the gas-phase ion-pair formation e⁻ + W(CO)3(PH3) → W(CO)3⁻ + PH3⁺ + e⁻ was studied in PBE0-D3(BJ)//ωB97X-D3(BJ) (remark: not checked against measurements), where its thermodynamic threshold (T = 0 K) equals 9.53 eV.